Computed values

## (010) orthorhombic InS surface, 16.0 Å thin film
DFT (PBEsol) results
average distance from each atom to its closest neighbor: 2.555 angstrom
film thickness measured between the outermost atomic centers: 13.31 angstrom
minimum nearest-neighbour distance: 2.529 angstrom

## LaCu2InO4 (C2/m)
r2SCAN meta-GGA results
E$_{form}$: -1.9 eV/atom

## InSb, (110) slab, roughly 12 angstroms thick
r2SCAN meta-GGA results
computed E$_g$ (direct): 0.857 eV

## Hg, (001) slab, roughly 8 angstroms thick
WC results
IP: 5.4 eV

## C, 2D form
DFT (PBE) results
work function φ: 4.2 eV

## ordered Hf$_{0.25}$Ti$_{0.75}$N (R$\bar{3}$m, rhombohedral), neutral titanium-site vacancy (site 1 of 2), 32-atom simulation cell, with respect to the elemental phases
DFT (PBEsol) results
defect formation enthalpy ΔH$_f$: 4.0 eV

## Ge3Si3N8 (R3), C substituting for N (next to 3 Ge), 1 in 16
DFT (PBE) results
net spin magnetic moment per cell: 1 Bohr magnetons
largest single-site spin moment (m$_{max}$): 0.802 Bohr magnetons

## FeAl$_2$B$_6$ (C2/m, monoclinic), neutral antisite boron on the aluminum sublattice, 27-atom host supercell
DFT (PBE) results
density of electronic states g(E) within roughly 0.4 eV on either side of the Fermi level: 0.252 states/eV per atom
degree of spin polarisation around E$_F$: -22.42 %
net spin magnetic moment per cell: 6.26 Bohr magnetons
largest single-site spin moment (m$_{max}$): 1.979 Bohr magnetons

## (100) SiGe$_5$ surface (I$\bar{4}$m2, tetragonal), 8.0-Å-thick slab passivated with hydrogen
r2SCAN meta-GGA results
slab thickness between the outermost non-H nuclei: 5.929 angstrom
smallest separation between two non-hydrogen atoms: 2.388 angstrom

## fcc Cu, substitutional lithium atom, 1 of 27 replaced
PET-OMat-S (machine-learned potential) results
substitutional energy: -0.2 eV

## (001) α-MgH$_2$ surface, 18.0 Å thin film
HSE06 hybrid DFT results
computed E$_g$ (direct): 4.999 eV

## BaPbZr2O6 (Pmm2), Lu substituting for Ba, 1 in 4
DFT (PBE) results
lattice constant a: 4.226 angstrom
b lattice parameter: 8.458 angstrom
c: 4.205 angstrom
average nearest-neighbor distance at the 12-coordinate dopant site: 2.856 angstrom
change in cell volume per atom: -0.627 %

## ZrSnSi2SO7 (Cm)
MACE-MPA-0 (machine-learned potential) results
volume: 13 Å³/atom

## LuInGaAlO6 (Cm)
HSE06@PBE results
computed band gap E$_g$: 3.9 eV

## WMoS$_2$Te$_2$ (P3m1, trigonal), nitrogen at the sulfur position (next to 3 Mo), 1 of 8 replaced
rev-vdW-DF2 results
substitutional energy: 1.7 eV

## CrPS$_4$, 2D form
DFT (PBE) results
magnetization M: 0.5 Bohr magnetons per atom